Calculated properties

With r2SCAN, we obtain for δ2-MoN (under uniaxial strain of +2.25% in the [0001] direction) a density of states within about 0.2 eV of the Fermi level of 0.469 states/eV per atom and a mean Fermi velocity of 7.243 10⁵ m/s.

Calculations on BaO6PbSn2 (P4/mmm, No. 123) with PBEsol yield a volume of 13.7 Å³ per atom.